{"compound": "rhombohedral Y2SbTe", "space_group": "R-3m", "method": "DFT (r2SCAN)", "bulk modulus [GPa]": 63}
{"compound": "ThMnSi2", "space_group": "Cmcm", "method": "DFT (r2SCAN)", "bulk modulus [GPa]": 102}